Calculated properties

At the PBE0@PBE level, the (100) surface of anatase HfO2 [I41/amd] (4.0 Å film) shows a calculated bandgap of 6.7 eV. In the lab, bulk HfO2 (amorphous) shows a band gap of 5.7 eV (electron energy loss spectroscopy).
According to PBE+D3, AlN [F-43m] has a calculated bandgap of 3.3 eV. Experiment gives it a band gap of 5.4 eV (zincblende, 298 K).